[r2SCAN] HfMnN3Sr (P21/m): calculated E_g (direct) = 0.47 eV, calculated E_g (with SOC) = 0.20 eV
[r2SCAN + spin-orbit coupling] AsBiIr2Zr2 (Pm): valence-band spin-splitting energy = 0.00 meV, spin-splitting parameter α of the valence band = 0.14 eV Å, conduction-band spin splitting Δ_c = 0.00 meV, conduction-band spin-splitting constant α = 0.26 eV Å
[r2SCAN+rVV10] Ag2Br2CdI2 (Pmn21): Br quadrupolar coupling magnitude = 123 MHz, highest NQR transition frequency for Br = 67.2 MHz
[r2SCAN] Al5Ru6W (Cmmm): ratio of absorption cross-section to particle volume for a small sphere suspended in water at wavelengths of 400 to 700 nm = 8.6 μm²/μm³, ratio of absorption cross-section to particle volume for a small sphere suspended in water at wavelengths of 700 to 1350 nm = 9.0 μm²/μm³
[r2SCAN] Pt2RhSc4Zn (R-3m): avg. Bader vol. (Sc) = 10.5 Å³, avg. Bader vol. (Rh) = 23.2 Å³, avg. Bader vol. (Pt) = 28.0 Å³, avg. Bader vol. (Zn) = 19.4 Å³
[r2SCAN] NPtSc3 (Pm-3m): local magnetic moment on Sc = 0.14 μ_B, local magnetic moment on Pt = 0.06 μ_B
[r2SCAN+rVV10] Y3Se (R-3m): 4d-projected electron count per Y site in the occupied bands = 2.0, band center ε_4d − E_F of occupied Y states = -1.56 eV, 4p-projected electron count per Se site in the occupied bands = 4.6, band center ε_4p − E_F of occupied Se states = -4.72 eV
[r2SCAN] B2 HoMg: ħω_p (intraband, unscreened) = 4.21 eV, lowest-energy plasmon = 11.90 eV, LSPR quality factor −ε′/ε″ (λ = 633 nm) = 0.14, absorptance averaged over the solar spectrum in the opaque limit = 43 %, visible light transmittance of a 10 nm film = 28 %, mean imaginary part of the interband dielectric function from 800 to 2500 nm = 20
[r2SCAN+rVV10] Cu2KRb3Sb2 (Pm): hole effective mass at 9° from [101] = 2.6 m_e, hole effective mass along the b axis = 2.9 m_e, hole effective mass at 14° from [10−1] = 4.4 m_e
[r2SCAN] Ga3Mg3Rh2Ru (P-62m): ρλ figure of merit along the worst transport axis = 18.9 ×10⁻¹⁶ Ω m²
[r2SCAN+U] Ba2FeO6Sn (Fm-3m): L* (CIELAB colour) = 31, redness (a*) = 9, color parameter b* = -27, chroma C* = 28
[HSE06] Ba2Mn2O5 (Imma): largest magnitude of the magnetisation integrated over one Mn-centred atomic sphere = 3.61 μ_B